Calculated properties

When Sc2PtSi in Amm2 is calculated with r2SCAN, the energy width ΔE of the hyperbolic window is 0.45 eV and the average interband dielectric loss factor ε″ over the 800–2500 nm band is 28.

We ran r2SCAN on BaZn₂Si₂O₇ in Cmcm, no. 63 and found that its elastic constant C44 is 29.0 GPa, its elastic constant C55 is 53.8 GPa and its elastic constant C66 is 28.1 GPa.